DFT results

- galena (PbS) in Fm-3m, carriers: both: HSE06 smallest HSE06-calculated vertical energy difference between the electron band and the next band near the CB edge 1.7 eV, HSE06 minimum same-k energy spacing from the lowest conduction band to the next near the conduction band minimum (up to 5 eV) 1.70 eV, HSE06 hole effective mass along the lightest direction 0.10 m_e, m_h* in the heaviest direction (HSE06) 0.10 m_e, hole density-of-states effective mass (HSE06) 0.23 m_e, assured hole density-of-states effective mass (HSE06) 0.23 m_e
- tetragonal BaPbSe₂ in #141, carriers: both: HSE06 smallest HSE06-calculated vertical energy difference between the electron band and the next band near the CB edge 0.00 eV, HSE06 minimum same-k energy spacing from the lowest conduction band to the next near the conduction band minimum (up to 5 eV) 0.00 eV, HSE06 hole effective mass along the lightest direction 0.34 m_e, m_h* in the heaviest direction (HSE06) 1.36 m_e, hole density-of-states effective mass (HSE06) 1.46 m_e, assured hole density-of-states effective mass (HSE06) 1.44 m_e
- orthorhombic TlPbF₃ in #62, carriers: both: HSE06 smallest HSE06-calculated vertical energy difference between the electron band and the next band near the CB edge 0.00 eV, HSE06 minimum same-k energy spacing from the lowest conduction band to the next near the conduction band minimum (up to 5 eV) 0.00 eV, HSE06 hole effective mass along the lightest direction 0.56 m_e, m_h* in the heaviest direction (HSE06) 0.57 m_e, hole density-of-states effective mass (HSE06) 0.55 m_e, assured hole density-of-states effective mass (HSE06) 0.55 m_e